r2SCAN+rVV10 on rev-vdW-DF2 geometries predicts that an ordered monolayer of the thiol C10H5F17S (R-SH → RS* + H*, R = 1H,1H,2H,2H-perfluorodecyl, H* on a surface anion) on clean h-La2O3(0001) surface (2.49 molecules per nm², 1 per cell) (remark: not checked against measurements; includes a rearrangement of the surface) has an energy change per molecule on reaction of the gas with the uncoated surface (negative if energy is released) of -2.08 eV.
harmonic transition-state theory on rev-vdW-DF2 gives the transfer of one hydrogen atom from AlH(CH3)2* to the surface, leaving Al(CH3)2*, on Cl-modified Al3Sc(111) (Al/Sc-terminated, 8.6 preadsorbed Cl/nm²) (1.16 nm² cell) (remark: this method missed its lab check on clean surfaces' barriers; the layer rearranges into a higher form than its reference, and a lower one may exist; the saddle has no imaginary mode on a rigid slab) a log10 k_b (s⁻¹ per site, unit coverages) at 300 °C of 9.4.
r2SCAN on PBEsol geometries gives antimony atoms randomly occupying tungsten lattice sites in tungsten (W) in Im-3m, No. 229 (12.0 per 100 lattice sites) an approximate W share of the projected DOS at the Fermi level of 96 % and an approximate Sb share of the projected DOS at the Fermi level of 4 %.
DFT-PBEsol predicts that diffusion of the pair of substitutional Cl and a vacancy on Ru sites along the Σ5 (310)[001] symmetric tilt grain boundary in CsCl-type RuAl (remark: not checked against measurements; a path might leave an antisite behind) has a lowest activation energy for migration along the boundary minus that in the bulk of -0.95 eV and a migration barrier in the easiest direction minus the bulk's, plus the segregation energy of -3.45 eV.
HSE06 on r2SCAN geometries gives the 36 In atoms in amorphous In-Ga oxide (In:Ga = 1:1) (defect-free, quenched sample 5) (remark: such values missed their lab check, which had only other elements; a learned potential made the glass) a ¹¹⁵In C_Q magnitude averaged over all sites of 203 MHz, a site-averaged magnitude of the ¹¹⁵In NMR quadrupolar coupling C_Q (20 sites with 5 O in the first coordination shell) of 203 MHz and a site-averaged magnitude of the ¹¹⁵In NMR quadrupolar coupling C_Q (15 sites with 6 O in the first coordination shell) of 201 MHz.
DFT-PBEsol gives V migration by the interstitial mechanism in zinc-blende SiGe in F-43m (an ordered alloy, path: the lowest for long-range travel, charge 0) (remark: a change of spin could lower the barrier; not checked against measurements) a lowest principal value of the elastic dipole difference, saddle point minus orientation-averaged ground state (positive = expansive) of 4.9 eV, a second-largest eigenvalue of the migration dipole tensor P_sad − ⟨P_gs⟩, ground state averaged over its orientations, positive sign for dilation of 6.6 eV and a maximum eigenvalue of the elastic dipole difference P_saddle − ⟨P_gs⟩, with ⟨ ⟩ the average over orientations (positive = expansive) of 8.2 eV.
rev-vdW-DF2 gives Si substituted for one Ta atom 3.7 Å beneath the N-terminated (10-11) surface of ε-TaN (remark: metastable, as a structure with a displaced host atom lies lower) a distance between Si and the closest Ta atom of 2.63 angstrom.
collision-limit rate theory on r2SCAN-D4//ωB97X-D3(BJ) gives the gas-phase protolysis Cu(P(CH3)3)(acac) + N2H4 → Cu(P(CH3)3)(NH2NH) + Hacac (Hacac: acetylacetone (enol), acac: acetylacetonate) (remark: the same calculation in ωB97M-V missed its lab check on rates; no saddle was found, and the real rate may be far lower) a log10 of an upper bound on the high-pressure-limit rate coefficient in cm³ molecule⁻¹ s⁻¹ at 100 °C of -24.2, a log10 of an upper bound on the high-pressure-limit rate coefficient in cm³ molecule⁻¹ s⁻¹ at 200 °C of -20.8, a log10 of an upper bound on the high-pressure-limit rate coefficient in cm³ molecule⁻¹ s⁻¹ at 300 °C of -18.5 and a log10 of an upper bound on the high-pressure-limit rate coefficient in cm³ molecule⁻¹ s⁻¹ at 400 °C of -16.9.
rev-vdW-DF2 on r2SCAN+rVV10 geometries predicts that one HF molecule on unsupported graphene containing a single-hexagon pore of six vacant sites (dissociated and chemisorbed) (remark: one such state, which may not be the lowest) has a largest antiparallel atomic moment, magnitude in the PAW sphere of 0.52 Bohr magnetons and a largest magnitude among the atomic moments, PAW sphere of 0.53 Bohr magnetons.
DFT (r2SCAN) predicts that yttria (Y2O3) in Ia-3, No. 206 (bixbyite-type structure, in tension along [100], other stresses relaxed) (remark: past the first instability in r2SCAN) has a separation of the yttrium–oxygen neighbours most extended by the load at 20% applied tensile strain of 2.446 angstrom, a separation of the yttrium–oxygen neighbours most extended by the load at 20.6% applied tensile strain of 2.515 angstrom, a separation of the yttrium–oxygen neighbours most extended by the load at 21.2% applied tensile strain of 2.548 angstrom, a separation of the yttrium–oxygen neighbours most extended by the load at 22.5% applied tensile strain of 2.722 angstrom, a separation of the yttrium–oxygen neighbours most extended by the load at 23.1% applied tensile strain of 2.796 angstrom and a separation of the yttrium–oxygen neighbours most extended by the load at 23.8% applied tensile strain of 2.873 angstrom.
RPBE//rev-vdW-DF2 gives the surface reaction HCN_ads → CH_ads + N_ads on single-crystal Pt(111) (remark: not checked against measurements) an energy change of the surface reaction, each species adsorbed on its own of -0.30 eV.
DFT (r2SCAN) predicts that an O atom (bonded to 2 In and 1 Ga; 3.76 Å from the defect) at interstitial H (charge +1; as a hydroxyl; nearest metals Ga at 2.7 Å, In at 2.7 Å, In at 2.8 Å, In at 2.9 Å and In at 3.0 Å) in amorphous In-Ga-Zn-O (In:Ga:Zn = 4:1:1) (remark: not checked against measurements; a learned potential made the glass; includes a lasting rearrangement of the glass; without the cell's charged background, about 0.2 eV higher per unit of positive charge; with the core hole its sign may differ) has an initial-state contribution to the O 1s binding energy shift from the average over O atoms in the defect-free film of -0.41 eV and an initial-state oxygen 1s core-electron binding energy minus that of the same atom without the defect of -0.18 eV.